Calculated properties

crystal, symmetry, method, result
monoclinic Cu2GaAlO4 (copper gallium aluminum oxide), "C2/m, no. 12", PBE+U, effective mass of electrons 0.46 mₑ
monoclinic Na2InCrO4 (sodium indium chromium oxide), "C2/m, no. 12", PBE, unit-cell parameter a 11.01 Å; b 3.152 Å; lattice constant c 5.487 Å; ρ 4.891 g cm⁻³; ⟨dNN⟩ 2.157 Å; interaxial angle β in the conventional cell 99.29 degrees